Simulation summary

We ran DFT (r2SCAN) on the (20-1) surface plane of theta-Al2O3 (outermost layer Al, subsurface O) and found that its position of filled surface states above the valence band edge is 0.40 eV and its isotropic surface stress f (tensile positive) is -3.0 N/m. When titanium-site vanadium in SnTiO3 [No. 11] is calculated with hybrid DFT (HSE06), the (+/0) thermodynamic transition level above the valence band edge is 0.60 eV, the donor ionization energy (+/0) is 2.49 eV, the acceptor ionization energy (0/-) is 1.77 eV, the (0/-) thermodynamic transition level below the conduction band edge is 1.32 eV, the (-/2-) thermodynamic transition level above the valence band edge is 2.69 eV and the (-/2-) thermodynamic transition level below the conduction band edge is 0.40 eV. We ran DFT (r2SCAN) on the (100) surface plane of Nb5Ta3 [No. 123] (outermost layer a half-occupied layer of Ta2Nb2, subsurface TaNb3) and found that its workfunction is 3.68 eV. When the (112) surface of CaAgPO4 [Cmcm] (ending in O over O) is calculated with DFT (r2SCAN), the isotropic surface stress f (tensile positive) is 1.4 N/m. We ran DFT (r2SCAN) on the (100) surface of BaSr2GaO4F [I4/mcm] (ending in Sr over 2 O) and found that its theoretical E_gap at the surface is 3.69 eV. We ran r2SCAN+U on the (100) surface plane of Ge2MoO6 [No. 15] (outermost layer a half-occupied layer of O, subsurface Ge, a half-occupied layer of O and O) and found that its perpendicular relaxation of the outermost oxygen atoms away from the slab's central plane is 0.04 Å. We ran hybrid DFT (HSE06) on interstitial P in Ga3AlP4 [P-43m] and found that its zero-phonon transition energy for hole capture by the q = 0 defect is 1.25 eV and its reorganization energy for hole capture by the q = 0 defect is 1.09 eV. We ran hybrid DFT (HSE06) on a Mn_Ca center in Ca2SrP2 [No. 164] and found that its (+/0) thermodynamic transition level above the valence band edge is 0.13 eV and its donor ionization energy (+/0) is 2.19 eV. We ran r2SCAN+rVV10 with HSE06 band edges on Cr on Al's site in Sr3Al2As4 [C2/c] (in the growth that favours it most) (remark: further charges may be stable) and found that its formation energy at the VBM for charge state +2 is 0.87 eV, its formation energy at the VBM for charge state +1 is 0.35 eV, its formation energy at the VBM for charge state 0 is 0.66 eV, its formation energy at the VBM for charge state -1 is 1.35 eV, its formation energy at the VBM for charge state -2 is 2.58 eV and its formation energy at the VBM for charge state -3 is 5.00 eV. When the (100) surface plane of Nb2O2F3 [No. 15] (outermost layer a half-occupied layer of F, subsurface F and Nb) is calculated with DFT (r2SCAN), the isotropic surface stress f (tensile positive) is 0.2 N/m. When the N_i-Ta_Hf associate in monoclinic HfO2 is calculated with hybrid DFT (HSE06) (remark: Ta_Hf–N_i(-2) can rearrange into a lower defect; Ta_Hf–N_i can rearrange into a lower defect), the (0/2-) thermodynamic transition level above the valence band edge is 3.48 eV, the (0/2-) thermodynamic transition level below the conduction band edge is 2.20 eV, the (2-/3-) thermodynamic transition level above the valence band edge is 5.30 eV and the (2-/3-) thermodynamic transition level below the conduction band edge is 0.39 eV. We ran DFT (r2SCAN) on the (010) surface plane of Co3B [No. 62] (outermost layer a half-occupied layer of Co, subsurface Co and, on the other side, outermost layer a half-occupied layer of Co, subsurface CoB) and found that its average surface energy of the two slab faces is 2.87 J m-2 and its half the trace of the mean surface stress tensor (tensile positive) is 1.7 N/m. We ran r2SCAN with HSE06 band edges on interstitial S in Zn4SeS3 [R3m] (in the growth that favours it most) and found that its defect formation energy E^f for a mid-gap Fermi level is 2.49 eV. When the (110) surface of Co2MnSn [Fm-3m] (ending in Co2MnSn over Co2MnSn) is calculated with DFT (r2SCAN), the surface energy σ is 1.75 J m-2. When the (001) surface plane of Sn2ZnTm [No. 129] (outermost layer a half-occupied layer of Sn, subsurface Tm) is calculated with DFT (r2SCAN), the perpendicular relaxation of the outermost tin atoms away from the slab's central plane is -0.10 Å. We ran r2SCAN with HSE06 band edges on a Mg_Sc center in Sc2SrF8 [No. 12] and found that its no. of unpaired e⁻ (charge 0) is 1 and its no. of unpaired e⁻ (charge -1) is 0.00.